First-principles data

1. AlKO<sub>6</sub>Si<sub>2</sub> (space group I4<sub>1</sub>, No. 80): r²SCAN0 computed bandgap energy 7.87 eV
2. VO (space group P63/mmc): HSE06+D3 computed bandgap energy 3.24 eV
3. Al<sub>2</sub>Br<sub>5</sub>GaTe (space group Pm, No. 6): HSEsol computed bandgap energy 4.10 eV
4. F<sub>3</sub>O<sub>3</sub>PTi (space group P-1, No. 2), spin polarization neglected: r²SCAN+rVV10 computed bandgap energy 3.34 eV
5. MoN<sub>2</sub>Zn (space group R3m, No. 160): HSE06 computed bandgap energy 0.58 eV
6. Ac<sub>2</sub>CdTe<sub>4</sub> (space group Fd-3m, No. 227): HSE06 computed bandgap energy 0.83 eV
7. Li6PdI8 (space group Fm-3m): r²SCAN computed bandgap energy 0.51 eV
8. GeI3 (space group R-3): r²SCAN+rVV10 computed bandgap energy 0.00 eV